Computed values

bixbyite In2O3, Cd_In, charge +1, spin 1, on the In site with 6 O at a mean 2.19 Å, about C2 symmetry, nucleus: In with 6 O at 2.12 to 2.29 Å, 2.29 Å from the atom with the most spin, mean of 2 alike by HSE06 hybrid DFT (remark: a lower, rearranged state exists; the isotropic part lacks core polarization) -> isotropic ¹¹⁵In hyperfine coupling a -30.1 MHz, axial ¹¹⁵In hyperfine coupling b (A∥ = a + 2b) -0.81 MHz